DFT results

When a pair made of a N-for-O substitution and a Sn-for-In substitution (NO–SnIn) in bixbyite In2O3 in Ia-3, cubic (q = +1, S = 1/2, 6-fold coordinated In site with a mean O–In distance of 2.18 Å, approximate C1 symmetry) is calculated with DD-PBE0 on HSE06 geometries, the integrated spin density summed over all In sites is 0.00 electrons, the integrated spin density summed over all N sites is 0.83 electrons, the integrated spin density summed over all O sites is 0.18 electrons and the integrated spin density summed over all Sn sites is -0.01 electrons.